At the PBEsol+DMFT level, tetragonal Co$_{2}$NiAg(100) in I4/mmm, No. 139 (3.6 Å thin film) shows a largest lasting moment of a d shell in the paramagnet of 1.566 μB, a largest instantaneous moment of a d shell of 1.839 μB and a mass enhancement of the quasiparticles of 6.129.

According to r2SCAN+D3(BJ), an In-for-Cd substitution in monoclinic Ag$_{2}$CdSnSe$_{4}$ in Pm, No. 6 (1 out of 4) (remark: doubtful: it includes the strain energy of another functional's geometry) has a substitution energy of -0.4 eV.

At the r2SCAN+rVV10 level, an Al-for-Ga substitution in cubic MnFeNiGa in F$\bar{4}$3m, No. 216 (1 out of 8) shows a density of states within about 0.4 eV of the Fermi level of 0.613 states/eV per atom, a spin polarisation near the Fermi level of 57.76 %, a net spin moment of the cell of 32.71 μB and a largest spin moment on one atom of 3.209 μB.

At the r2SCAN meta-GGA level, a Ge-for-As substitution (site 3 of 6) in monoclinic InGa$_{3}$B$_{2}$As$_{6}$ in Pm, No. 6 (1 out of 12) shows a density of states within about 0.4 eV of the Fermi level of 0.142 states/eV per atom.